First-principles data

Task: estimate the hybrid DFT (HSE06) result for the In_Si-C_Si associate in diamond cubic Si (minimum-energy configuration at every charge state).
Answer: thermodynamic transition level ε(0/-1) relative to the valence band maximum at a hydrostatic volumetric strain of -1.5% 0.080 eV, thermodynamic transition level ε(0/-1) relative to the valence band maximum at a hydrostatic volumetric strain of +1.5% 0.092 eV, charge transition level ε(0/-1) relative to the VBM at -2% biaxial strain in the (001) plane, most favorable defect orientation 0.078 eV, charge transition level ε(0/-1) relative to the VBM at +2% biaxial strain in the (001) plane, most favorable defect orientation 0.005 eV, (0/-1) charge transition level above the VBM at -1% strain under uniaxial stress along [110], most favorable defect orientation 0.071 eV and (0/-1) charge transition level above the VBM at +1% strain under uniaxial stress along [110], most favorable defect orientation 0.069 eV

Task: estimate the HSE06 on r2SCAN geometries result for an In atom (bonded to 4 O; to 5 O without the defect; 2.38 Å from the defect) at an O vacancy holding one H (charge -1; as H on metal; the missing O was bonded to 3 In and 1 Zn; nearest metals In at 1.9 Å, In at 2.2 Å, In at 2.2 Å, In at 2.4 Å and Zn at 2.9 Å) in amorphous mixed oxide of indium, gallium and zinc in the atomic proportions 4:2:3 (remark: such values missed their lab check, which had only other elements; a learned potential made the glass; it may ionize in a larger cell; metals trap two of the electrons, and in HSE06 such forms are almost never as stable as charge +1).
Answer: ¹¹⁵In quadrupolar coupling constant C_Q 177 MHz

Q: What does HSE06 at r2SCAN's lattice give for P on Si's site in beta-Si3N4 (P63/m) (charge +1, Cs symmetry)?
A: The average distance between the defect P atom and 4 neighboring N atoms is 1.659 Å.

Task: estimate the r2SCAN-D4//ωB97X-D3(BJ) result for the gas-phase dissociative ionization e⁻ + RhMe(CO)3 → Rh(CO)3 + CH3⁺ + 2 e⁻ (remark: not checked against measurements).
Answer: thermochemical reaction threshold ΔE(0 K) 12.36 eV

Task: estimate the r2SCAN on r2SCAN+rVV10 geometries result for the reaction Si-O + H2O → Si-OH + H-O of one molecule with one Si-O bond in borosilicate glass with an atomic ratio B:Si = 4:15 (modeled as Si30B8O72) (at one 1.63 Å bond picked for a low transition state and for a low product, with the attacked Si bonded to 4 O, and the leaving O to 1 B and 1 Si at an angle of 137° to the bond) (remark: the same calculation in r2SCAN+rVV10 missed its lab check on reaction energies; the glass is a bond-switching model).
Answer: overall reaction energy from the free gas molecule and guest-free glass to the product (negative if downhill) -0.64 eV

Task: estimate the r2SCAN+rVV10 result for a neutral Sn atom on Si's site in H/Si(001)-(2×1) surface subjected to −1.5% in-plane biaxial strain (2.29 nm² supercell) (remark: its k-points omit Γ, so the gap may be too wide).
Answer: highest occupied level of the slab (with Sn in the third atomic layer (between the dimer rows), relative to vacuum) -4.98 eV, lowest unoccupied level of the slab (with Sn in the third atomic layer (between the dimer rows), relative to vacuum) -3.69 eV, highest occupied level of the slab (with Sn in the third atomic layer (under a dimer row), relative to vacuum) -5.01 eV and lowest unoccupied level of the slab (with Sn in the third atomic layer (under a dimer row), relative to vacuum) -3.72 eV

Task: estimate the r2SCAN+rVV10 result for polar orthorhombic ZrO2 with both Ge substitution (3.12% of cation sites) and uncompensated O-site vacancies (3.12% of O sites) (zero external stress, single Zr31GeO62 SQS cell, concerted ferroelectric switching by O migration across the cation layers via Pbcm).
Answer: V_TS per cation 32.98 Å^3 and computed band gap (at the transition state) 2.36 eV

Task: estimate the rev-vdW-DF2//r2SCAN+rVV10 result for the reaction Ru(dmbd)(CO)3 → Ru(dmbd)(CO)2* + CO (Ru(dmbd)(CO)3 = tricarbonyl(2,3-dimethylbutadiene)ruthenium) on hydroxylated monoclinic ZrO2(-111), with 4.5 bridging OH per nm² (1.33 nm² cell) (remark: r2SCAN+rVV10 missed its lab check on barriers).
Answer: E_a from the adsorbed state 1.44 eV and ΔE_TS (vs. separated reactants) 0.71 eV

Task: estimate the r2SCAN-D4//ωB97X-D3(BJ) result for gaseous HfCp2Me (name: bis(cyclopentadienyl)(methyl)hafnium) (remark: not checked against measurements; more diffuse functions might bind the anion more).
Answer: electron affinity (adiabatic) 0.16 eV and vertical detachment energy of the anion 0.20 eV

Q: What does B2GP-PLYP-D3(BJ)//ωB97X-D3(BJ) give for the dissociative attachment process e + CH2=NH → H⁻ + HCNH in the gas phase (parent molecule: methanimine) (remark: not checked against measurements)?
A: The thermochemical reaction threshold ΔE(0 K) is 3.45 eV.

Q: What does hybrid DFT (HSE06) give for Pb_Si in 4H-SiC (Wyckoff 2b site, 4-fold coordinated by C, mean neighbour distance 1.89 Å)?
A: The only stable charge state is 0.00 e.

Q: What does r2SCAN+rVV10//rev-vdW-DF2 give for rocksalt ZrC (remark: not checked against measurements)?
A: The Gibbs free energy of formation at 200 °C (harmonic approximation) is -1.043 eV atom⁻¹, the Gibbs free energy of formation at 300 °C (harmonic approximation) is -1.039 eV atom⁻¹ and the Gibbs free energy of formation at 400 °C (harmonic approximation) is -1.035 eV atom⁻¹.

Q: What does ωB97M-V//r2SCAN+rVV10 give for the reaction H* + H* → H2(g) (recombinative desorption) at two neighbouring top atoms (Ga-H and Ga-H) on H-covered GaN(0001), strained by −3.0% in its plane (H-covered to 0.75 monolayer, 0.99 nm² periodic surface cell) (remark: r2SCAN+rVV10 missed its lab check on barriers)?
A: The energy barrier is 2.94 eV and the E_a,rev (from adsorbed products) is 0.47 eV.

Q: What does r2SCAN+rVV10 give for the fluorine adatom on graphene (remark: not checked against measurements)?
A: The E_b of the adatom relative to the free atom (negative = bound) is -1.543 eV.

Q: What does r2SCAN+rVV10 give for a free-standing (101) film of 7 cation layers cut from monoclinic (P21/c) HfO2 (bare) (remark: not checked against measurements)?
A: The ECN of cation layer 1 from each surface, averaged over the two sides is 4.8, the ECN of cation layer 2 from each surface, averaged over the two sides is 5.9, the ECN of cation layer 3 from each surface, averaged over the two sides is 6.7 and the ECN of cation layer 4 from each surface, averaged over the two sides is 6.5.

Q: What does hybrid DFT (HSE06) give for scandium-doped wurtzite AlN (50% of cation sites) with dopants only in alternate basal planes (Al24Sc24N48 periodic cell, no epitaxial constraint, relaxed lattice)?
A: The √(C_33^D/ρ) is 8.37 km/s.

Task: estimate the r2SCAN on r2SCAN+rVV10 geometries result for a surface O atom (bonded to H and Si, and to Hf of the adsorbate; level with the adsorbate-free surface's top heavy atom) beside the adsorbed product of the step O-HfCl(OH)2* + H2O → O-Hf(OH)3* + HCl (earlier: HfCl4 binds at O-H and loses Cl as HCl, then H2O replaces the grafted group's Cl with OH, releasing HCl (twice)) on α-cristobalite SiO2(101) with 4.9 single silanols per nm² (coverage 0.61 per nm²) (remark: the product may have lower forms).
Answer: initial-state Bader charge of O (no core hole) -1.45 e and q_Bader(O) with the core hole (hole charge included) -0.92 e

Task: estimate the HISS result for a Si dangling bond (backed by two Ge and one O) with added O near the interface of HfO2/SiO2 on Si0.75Ge0.25(001) strained to Si (d = 0.4 Å from interface 4 into Si0.75Ge0.25, lower Si0.75Ge0.25(001)/SiO2 interface) (remark: one site in one model; shallow levels aren't counted; a lower structure may be missing; the passivant also bonds to other atoms; includes a wider rearrangement of the stack).
Answer: charge state stable throughout the band gap of Si0.75Ge0.25 -1 e

Task: estimate the r2SCAN+rVV10 result for the ligand transfer Cl* + H(Me2amd) → Me2amd* + HCl (Me2amd = N,N'-dimethylacetamidinate), which hands Me2amd to a top Cu atom (originally bonded to 3 Cl) on CuCl(110) (1.60 nm² surface cell) (remark: this method missed its lab check on barriers; a higher saddle may lie on the way; the product has a lower form; the whole slab distorted, so it may not be the real surface).
Answer: effective activation energy E_a,eff (largest uphill climb from any state to a later one, desorption included) 1.78 eV

Task: estimate the B2GP-PLYP-D3(BJ)//ωB97X-D3(BJ) result for the gas-phase dissociative ionization e⁻ + Te(tBu)F → TeF + tBu⁺ + 2 e⁻ (remark: not checked against measurements).
Answer: thermochemical reaction threshold ΔE(0 K) 8.83 eV

Q: What does harmonic transition-state theory on rev-vdW-DF2 give for detachment of the CCHCHCHCH ring from Ir(cyclo[CCHCHCHCH])* on Ir(211), with both the ring and Ir remaining adsorbed (remark: this method missed its lab check on barriers)?
A: The log10(k_1/s⁻¹), forward step, T = 200 °C is -1.5, the log10(k_1/s⁻¹), forward step, T = 300 °C is 1.1, the log10(k_1/s⁻¹), forward step, T = 400 °C is 2.9 and the log10 of the reverse rate coefficient in s⁻¹ per surface site at 300 °C, for unit coverages of the reacting species is 3.2.

Task: estimate the DD-r2SCAN result for Zn_Al in 2H-AlN (minimum-energy configuration at every charge state) (remark: not checked against measurements).
Answer: (0/-) thermodynamic transition level above the valence band edge 1.40 eV, pressure coefficient of the energy separation from the VBM up to the (0/-1) level -1 meV/GPa and pressure coefficient of the depth of the (0/-1) charge transition level below the conduction band edge 45 meV/GPa
Measurements on AlN (wurtzite, P63mc) find a defect level above the valence band of 740 meV (film, for Zn, acceptor, photoluminescence).

Task: estimate the DFT (r2SCAN) result for complex of one Os atom on an Si site and one Si vacancy in OsSi (Pm-3m, no. 221) (remark: this method missed its lab check on diffusion in compounds; uses lower magnetic states in which it wasn't relaxed).
Answer: E_mig 2.01 eV and sum of defect formation energy and migration barrier, stoichiometric crystal at 300 °C 6.92 eV

Task: estimate the RPBE//rev-vdW-DF2 result for the reaction CH2C(O)CHC(O)O* → CH2C(CH)O* + CO2* on Cu(111).
Answer: E_TS − E_IS, with the adsorbed reactant as initial state 0.74 eV

Task: estimate the LAK ΔSCF on r2SCAN geometries result for the nearest metal to an H on metal at an O vacancy holding one H (charge -1; with two electrons trapped on metals) in reduced-density amorphous InGaZnO4 (ρ = 4.75 g cm⁻³) (remark: not checked against measurements; a learned potential made the glass; some sites may ionize in a larger cell; most sites are probably less stable than at charge +1).
Answer: intersite spread in the chemical shift of the Zn 2p photoelectron binding energy (1σ, restricted to the 4 sites where that atom is Zn) 0.47 eV

Task: estimate the r2SCAN+rVV10 result for polar orthorhombic (Pca21) ZrO2 with Ge on 12.5% of the cation sites, with the dopants filling adjacent cation planes in turn, normal to the polar phase's a axis (stress-free, Zr28Ge4O64 cell, uniform polarization reversal with oxygen crossing the cation planes, through Pbcm) (remark: this method missed its lab check; real films switch at far lower fields).
Answer: intrinsic coercive field from the maximum slope of the switching path, forward 15.3 MV/cm and intrinsic coercive field from the maximum slope of the switching path, backward 15.5 MV/cm

Task: estimate the DFT (r2SCAN) result for an O atom (bonded to 2 In and 1 Zn; 2.78 Å from the defect) at interstitial H (charge -1; as H on metal; nearest metals Zn at 1.8 Å, In at 1.9 Å, Zn at 2.5 Å, In at 2.7 Å and Ga at 3.3 Å) in amorphous mixed oxide of indium, gallium and zinc in the atomic proportions 3:1:2 (remark: not checked against measurements; a learned potential made the glass; usually not the lowest form at this charge; includes a lasting rearrangement of the glass; without the cell's charged background, about 0.2 eV higher per unit of positive charge; with the core hole its sign may differ).
Answer: O 1s XPS binding energy shift (initial-state approximation) referenced to the mean of all O sites in the defect-free film -0.40 eV and O 1s binding energy shift without final-state effects, relative to the same atom in the absence of the defect -0.03 eV

Q: What does optB88-vdW//rev-vdW-DF2 give for the CNC(CH2)NC* fragmentation step giving CH2CNC* + CN* on an Rh(111) slab (remark: the same calculation in rev-vdW-DF2 missed its lab check)?
A: The E_TS − E_IS, with the adsorbed reactant as initial state is 1.32 eV.

Q: What does transition-state theory on RPBE//r2SCAN+rVV10 give for the etch step *OH + *OH → *O + H2O(g) (H2O forming from OH and a neighbouring OH; once the site has reacted with 2 HBr) on bare r-TiO2(110) (r = rutile) (1.15 nm² surface cell) (remark: not checked against measurements; sensitive to the slab's thickness; the initial surface may have a lower form; the products lie above the transition state)?
A: The lg(k/s⁻¹) for passage over the barrier at 25 °C is -5.4, the lg(k/s⁻¹) for passage over the barrier at 250 °C is 2.5 and the lg(k/s⁻¹) for passage over the barrier at 600 °C is 6.7.

Task: estimate the ωB97M-V/SMD//B3LYP-D4 with no outer waters result for [SbF(OH)3]- in aqueous media (disphenoidal, singlet).
Answer: Sb-F bond order (Wiberg) 0.33, lowest Wiberg index between antimony and a hydroxo ligand 0.57 and maximum Sb–OH Wiberg bond index 0.64

Task: estimate the ωB97M-V/SMD//B3LYP-D4 with no outer waters result for [VF5(OH)]- in aqueous media (octahedral coordination, spin singlet).
Answer: V IAO atomic charge 1.74 e, mean partial charge per fluorine ligand in the intrinsic atomic orbital basis -0.51 e, IAO partial charge of the OH ligand -0.21 e and partial charge on the most positive H atom from intrinsic atomic orbital analysis 0.436 e

Q: What does DFT (r2SCAN) give for Y-substituted wurtzite GaN (8.33% cation-site substitution) ((0001) film, biaxial strain ε = 0%, one Ga44Y4N48 quasirandom cell, no domain walls) (remark: not checked against measurements)?
A: The e33 is 1.06 C/m², the e31 is -0.48 C/m², the e15 is -0.29 C/m² and the e31,f is -0.82 C/m².